First-principles data

| Crystal | Space group | System | Method | Remark | Result |
|---|---|---|---|---|---|
| Ba2 La1 O7 Ti2 | I4/mmm | - | HSE06 | - | density of states within about 0.4 eV of the Fermi energy 0.229 states/eV per atom |
| (10$\bar{1}$0)-oriented As1 Hf2 Ni1 P1 surface | P6$_{3}$/mmc | 6.5 Å film | HISS | - | density of states within about 0.2 eV of the Fermi energy 0.193 states/eV per atom |
| Ga4Se3S | P-6m2 | neutral Ga-on-Se antisite (site 3 of 3), 48-atom cell | HSE06+D3(BJ) | - | calculated HOMO-LUMO energy gap ΔE$_{HL}$ 0.000 eV |
| Cu2 Pt1 Rh1 | P4/mmm | neutral rhodium vacancy ($\mathrm{V_{Rh}}$), 32-atom cell, from the pure elements | r2SCAN | - | defect formation enthalpy ΔH$_{f}$ 0.70 eV |
| Ga1 Pt1 Rh6 | C2/m | neutral platinum-on-gallium antisite defect ($\mathrm{Pt_{Ga}}$), 32-atom cell | HSE06 | - | density of states within about 0.4 eV of the Fermi energy 0.835 states/eV per atom |
| (001)-oriented Ge3 Mg1 Sr1 surface | Cmcm | 8.1 Å film | HSE06 | - | density of states within about 0.2 eV of the Fermi energy 0.358 states/eV per atom |
| BaSrTl4S4 | P2/m | - | r²SCAN+rVV10 | - | formation energy per atom -1.28 eV per atom |
| Hf2Ti2S5Se3 | Pm | neutral S vacancy (site 2 of 5), 24-atom cell, from the pure elements | rVV10 | doubtful: the cell, or its vacuum, may be too small for this result | defect formation enthalpy ΔH$_{f}$ 3.19 eV |
| C3 Si1 Ti8 | R$\bar{3}$m | hafnium incorporated on the titanium sublattice ($\mathrm{Hf_{Ti}}$) (3-fold site), 1 in 16 | MS-B86bl | doubtful: it includes the strain energy of another functional's geometry | ΔE$_{sub}$ -0.41 eV |
| (10$\bar{1}$1)-oriented Ce1 Li2 N2 surface | P$\bar{3}$m1 | 10.7 Å film | N12 | - | electron affinity χ 1.88 eV |
| Cu2 O10 P2 U1 | C2/m | chlorine incorporated on the oxygen sublattice ($\mathrm{Cl_{O}}$) (site 4 of 4), 1 in 20 | PBEsol | doubtful | net spin magnetization integrated over the cell 0.045 Bohr magnetons; largest local magnetic moment (spin contribution) 0.537 Bohr magnetons |
| Cu2 Sn3 | - | (0001) slab, about 13 Å thick, with Al for the outermost Sn | HSE06 | doubtful | density of states within about 0.2 eV of the Fermi energy 0.444 states/eV per atom |